| Crystal | System | Method | Deformation energy of the surface [eV] | Deformation energy of the adsorbate [eV] | Interaction energy of the deformed adsorbate and surface [eV] | Nonlocal dispersion term of the adsorption energy [eV] |
|---|---|---|---|---|---|---|
| SiMe3(NMe2) adsorbed on Si(100)-(2×1), with one Cl on each dimer atom | coverage 0.85 per nm², intact | r²SCAN+rVV10 | 0.00 | 0.00 | -0.46 | -0.31 |